Q: What does r2SCAN+rVV10 give for an Ag3Sn2Te4(22-1) slab [C2/c, monoclinic]?
A: The work function is 4.71 eV.

Q: What does r2SCAN+D4 give for a SbTe(10-15) slab [P-3m1, trigonal]?
A: The work function is 4.50 eV.

Task: estimate the DFT (r2SCAN) result for a Ba3Ru2O9(01-18) slab [R-3m, rhombohedral].
Answer: work function 4.93 eV

Q: What does DFT (r2SCAN) give for a HfPdSi(112) slab [Pnma, orthorhombic]?
A: The work function is 4.39 eV.

Task: estimate the DFT (r2SCAN) result for the (101) surface of NiPtGe2 [P21/m] (no spin).
Answer: work function 4.98 eV

Q: What does r2SCAN+rVV10 give for the (112) surface of YRu2CP [Cmcm]?
A: The work function is 4.13 eV.

Task: estimate the DFT (r2SCAN) result for a Sr3Zn4Ge4(015) slab [Immm, orthorhombic].
Answer: work function 3.20 eV

Task: estimate the DFT (r2SCAN) result for the (332) surface of Mg4PdGa [I422].
Answer: work function 3.85 eV

Q: What does DFT (r2SCAN) give for a CoRu3(20-21) slab [P63/mmc, hexagonal]?
A: The work function is 4.95 eV.

Task: estimate the DFT (r2SCAN) result for the (001) surface of ThMn2Si2 [I4/mmm].
Answer: work function 2.75 eV

Task: estimate the DFT (r2SCAN) result for a MnIr2(310) slab [Cmcm, orthorhombic].
Answer: work function 4.89 eV

Q: What does DFT (r2SCAN) give for a fluorite-type RhH2(110) slab?
A: The work function is 4.95 eV.

Task: estimate the DFT (r2SCAN) result for an epsilon-Cu3Sn(100) slab [Pmmn, orthorhombic].
Answer: work function 4.66 eV

Q: What does r2SCAN+rVV10 give for the (131) surface of NaSn2Se3 [C2/m]?
A: The work function is 4.59 eV.

Q: What does RPBE give for a LiSn3Se4(100) slab [I4/mmm, tetragonal]?
A: The work function is 4.62 eV.

Q: What does r2SCAN+rVV10 give for a Co3Ga2Ge2(010) slab [Immm, orthorhombic]?
A: The work function is 4.76 eV.

Task: estimate the r2SCAN+rVV10 result for the (130) surface of Y3IrO [Cmcm].
Answer: work function 3.39 eV

Q: What does DFT (r2SCAN) give for a HoNiGe3(101) slab [Cmmm, orthorhombic] (nonmagnetic calculation)?
A: The work function is 4.06 eV.

Task: estimate the DFT (r2SCAN) result for a Ca2Fe2N3(100) slab [C2/m, monoclinic].
Answer: work function 3.45 eV

Q: What does DFT (r2SCAN) give for a Ta2Si(001) slab [I4/mcm, tetragonal]?
A: The work function is 4.55 eV.

Task: estimate the DFT (r2SCAN) result for a Fe3GaSn2(0001) slab [P6/mmm, hexagonal].
Answer: work function 4.83 eV

Q: What does DFT-PBEsol give for the (11-26) surface of SrCu2Ga [R-3m]?
A: The work function is 3.35 eV.

Task: estimate the DFT (r2SCAN) result for a CaNiGe2(110) slab [Cmcm, orthorhombic] (nonmagnetic calculation).
Answer: work function 3.19 eV

Task: estimate the DFT (r2SCAN) result for a Zr2Ir3Si5(101) slab [Ibam, orthorhombic].
Answer: work function 4.38 eV

Task: estimate the DFT (r2SCAN) result for a Pt2MnAl(112) slab [I4/mmm, tetragonal].
Answer: work function 4.77 eV

Task: estimate the DFT (r2SCAN) result for a ScZr2Bi(110) slab [I-4, tetragonal].
Answer: work function 3.35 eV

Q: What does DFT (r2SCAN) give for a Co3Ga2(01-12) slab [R-3m, rhombohedral]?
A: The work function is 4.64 eV.

Task: estimate the DFT (r2SCAN) result for the (105) surface of Hf4TaRu5 [P4/mmm].
Answer: work function 4.47 eV

Task: estimate the DFT (r2SCAN) result for the (11-21) surface of BaPd3Ga2 [P6/mmm].
Answer: work function 3.45 eV

Task: estimate the DFT (r2SCAN) result for a CsCl-type ScIr(211) slab.
Answer: work function 3.50 eV

Task: estimate the DFT (r2SCAN) result for a BaAgTe2(110) slab [P4/nmm, tetragonal].
Answer: work function 2.92 eV

Q: What does r2SCAN+rVV10 give for a Ta5W3(110) slab [P4/mmm, tetragonal]?
A: The work function is 4.95 eV.